Computed values

Formula	Symmetry	Case	lab value	Functional	Remark	Result
MnCl3	P3_212	two-dimensional crystal, layer count 2	-	rVV10	not the ground state	cleavage energy 0.2 J/m2
HfO2	P42/nmc	(100) surface, 5.3 Å film	HfO2 (phase not stated): electron affinity = 2.5 eV	DFT-LDA	-	electron affinity 2.5 eV